Simulation summary

Crystal & Symmetry & Method & Result \\
\hline
Cd2Mg2S3Se & R3m & PET-OMAD-S (machine-learned potential) & Hill shear modulus 15.40 GPa; Young's modulus (Voigt–Reuss–Hill average) 42.26 GPa; elastic modulus C11 80.70 GPa; elastic modulus C12 45.16 GPa; elastic modulus C13 39.42 GPa; elastic modulus C33 85.39 GPa \\
Ba2F2O3Ti & P4/nmm & SevenNet-l3i5 (machine-learned potential) & Hill shear modulus 33.40 GPa; Young's modulus (Voigt–Reuss–Hill average) 88.19 GPa; elastic modulus C11 144.4 GPa; elastic modulus C12 65.46 GPa; elastic modulus C13 62.60 GPa; elastic modulus C33 89.43 GPa \\
NaCoC4O4 & I-4m2 & PET-OMat-S (machine-learned potential) & Hill shear modulus 4.48 GPa; Young's modulus (Voigt–Reuss–Hill average) 12.35 GPa; VRH Poisson's ratio 0.377; polycrystalline longitudinal elastic wave velocity v_l 3.343 km s⁻¹; transverse acoustic velocity v_T in polycrystalline form 1.486 km s⁻¹; elastic-constant Debye temperature T_D 198.7 K \\
BrHIY & P-3m1 & rev-vdW-DF2 & Hill shear modulus 17.10 GPa; Young's modulus (Voigt–Reuss–Hill average) 42.55 GPa; elastic modulus C11 92.13 GPa; elastic modulus C12 21.66 GPa; elastic modulus C13 7.43 GPa \\